First-principles data

According to r2SCAN+rVV10, C10H17Cl4N3V (space group No. 2) has a NN N–H separation of 1.02 angstrom, a NN H–C separation of 1.08 angstrom, a NN N–C separation of 1.35 angstrom, a nearest-neighbour spacing d(C–C) of 1.38 angstrom, a NN N–V separation of 1.66 angstrom and a NN C–Cl separation of 1.73 angstrom.